| crystal | space group | system | functional | remark | result | lab value |
|---|---|---|---|---|---|---|
| europium aluminum sulfide (EuAl2S4) | #66 | - | DFT-r2SCAN | the magnetic order is undecided | magnetic moment 1.00 μB per atom | - |
| monoclinic ZrO2 | - | (111) face | DFT-r2SCAN | - | surface energy 1.35 J/m² | ZrO2 (monoclinic, P21/c): mean surface energy = 1.9 J/m² (surface enthalpy, derived from experimental data) |
| strontium molybdenum nitride (Sr3MoN4) | #61 | - | r²SCAN with the gap of HSE06, with independent particles | - | highest principal long-wave refractive index 2.31; energy of the single oscillator that stands for its dispersion 6.3 eV | - |
| SrDy3Mn4Si4 | P4mm | - | DFT-r2SCAN | - | density 6.19 g/cm³; energy above competing phases 37 meV/atom; states at Fermi level 0.52 per eV per atom | - |